First-principles data

Calculations on Gd2IrTe [P21/m] with r²SCAN+rVV10 (remark: with spin-orbit coupling) yield a formation energy with respect to competing phases of 32 meV/atom.
With r2SCAN, we obtain for Ti5Au4 [I4/mmm, #139] (remark: with spin-orbit coupling) a formation energy with respect to competing phases of 56 meV/atom.
Calculations on Ni26Pt5AuGe29Si2B [Pm, #6] with r2SCAN yield a formation energy with respect to competing phases of 40 meV/atom and a DOS at the Fermi level of 0.27 per eV per atom.
Calculations on W3TcAs8 [C2/m, #12] with r2SCAN (remark: with spin-orbit coupling) yield a formation energy with respect to competing phases of 51 meV/atom.
Calculations on Na8Mg9Al6SiP16 [P1, #1] with r2SCAN yield a formation energy with respect to competing phases of -3 meV/atom and a crystal binding energy relative to isolated atoms of 3.38 eV/atom.
With r²SCAN+rVV10, we obtain for AgAuSc2O4 [P2/m, #10] a formation energy with respect to competing phases of 11 meV/atom.
With vdW-DF3-opt2, we obtain for AsP6 [P2, #3] a formation energy with respect to competing phases of 39 meV/atom.
Calculations on PtSi2 [P21/c, #14] with r2SCAN yield a formation energy with respect to competing phases of 36 meV/atom and a DOS at the Fermi level of 0.12 per eV per atom.
Calculations on Zn2GaF7 [P-1, #2] with r2SCAN yield a formation energy with respect to competing phases of 21 meV/atom.
Calculations on RbHfON [P4/nmm, #129] with r²SCAN+rVV10 yield a formation energy with respect to competing phases of -46 meV/atom.
Calculations on Na2Ba3Ca5B6N12 [P2/m] with r2SCAN yield a formation energy with respect to competing phases of -7 meV/atom.
With r2SCAN, we obtain for LaReIrSi2 [I-4m2, #119] (remark: with spin-orbit coupling) a formation energy with respect to competing phases of 43 meV/atom.